Calculated properties

formula & system & theory & remark & thermochemical threshold E$_{th}$(0 K) [eV] \\
\hline
(CF$_3$)$_2$CCH⁻ formation from gas-phase (CF$_3$)$_2$C=CH$_2$ by electron attachment with loss of a neutral hydrogen atom & parent molecule: hexafluoroisobutene & CCSD(T)//ωB97X-D3(BJ) & not checked against measurements & 2.51 \\